First-principles data

Calculations on an m-HfO2 (001) slab in vacuum (P21/c, 7 cation layers) (adsorbate-free) with HSE06 on r²SCAN+rVV10 geometries (remark: not checked against measurements; the k-mesh can miss a band edge) yield an ionisation energy (mean of both faces) of 8.11 eV, an electron affinity (mean of both faces) of 2.85 eV and a computed band gap (counting any surface states) of 5.25 eV. Calculations on a slab model of the tetragonal ZrO2 (110) surface (P42/nmc, free-standing, 2 cation layers) (orientation given for a 3.6 × 3.6 × 5.2 Å bulk cell, uncapped, in-plane lattice optimized within the film's symmetry, areas referred to the as-cut film) with one-shot HSE06 on r²SCAN+rVV10 orbitals and geometries (remark: not checked against measurements; the film left that phase as it relaxed, and what it became depends on the search; the k-mesh can miss a band edge) yield an ionisation energy (mean of both faces) of 6.85 eV, an electron affinity (mean of both faces) of 3.68 eV and a computed band gap (counting any surface states) of 3.17 eV. With r²SCAN+rVV10, we obtain for an m-Hf0.5Zr0.5O2 (111) slab in vacuum (P21/c, 4 cation layers) (bare, with alternating planes of hafnium and zirconium) (remark: not checked against measurements; the k-mesh can miss a band edge) an ionisation energy (mean of both faces) of 7.12 eV, an electron affinity (mean of both faces) of 2.77 eV and a computed band gap (counting any surface states) of 4.35 eV.